With GGA-PBEsol, we obtain for CoPtSi2 (Pm) (at 6 GPa) a d_max from Pt to its first coordination shell of 2.908 Å and a relative volume change of -2.676 %.
Calculations on monoclinic Ni2PdPtGe4 (Pm) (-1.5% uniaxial strain along [010]) with GGA-PBEsol yield a d_max from Pt to its first coordination shell of 2.932 Å and an average strain perpendicular to the loading direction of 0.592 %.
Calculations on Pt2NiCd (C2/m) (+1% biaxial strain in the (010) plane) with LDA yield a d_max from Pt to its first coordination shell of 2.833 Å and a (010) out-of-plane strain of -0.955 %.
With LDA, we obtain for orthorhombic NiPtFeMn (Pmmm) a d_max from Pt to its first coordination shell of 2.562 Å.